First-principles data

When I2Pt [Pnnm] (temperature: 300, doping: 18) is calculated with a constant relaxation time in r²SCAN, the Seebeck coefficient at 300 K and an electron concentration of 10¹⁸ cm⁻³ in the constant relaxation time approximation is -735 uV/K and the thermopower at 300 K for hole doping of 10¹⁸ cm⁻³ within the constant scattering time approximation is 679 uV/K.